{"formula": "MgCdSeS", "sg": "I212121", "case": "1 + 1 superlattice", "xc": "PBEsol", "density [g/cm³]": 4.064, "mean distance to the nearest neighbour [Å]": 2.503, "lattice constant a [Å]": 5.862, "lattice constant b [Å]": 5.867, "lattice constant c [Å]": 11.77, "mean distance from Se to its 4 nearest neighbours [Å]": 2.588}
{"formula": "Li2Al3Ag3", "sg": "Pmmm", "case": "1 + 1 superlattice", "xc": "r2SCAN", "density [g/cm³]": 5.544, "mean distance to the nearest neighbour [Å]": 2.678, "lattice constant a [Å]": 4.337, "lattice constant b [Å]": 4.406, "lattice constant c [Å]": 6.558, "mean distance from Ag to its 12 nearest neighbours [Å]": 2.856}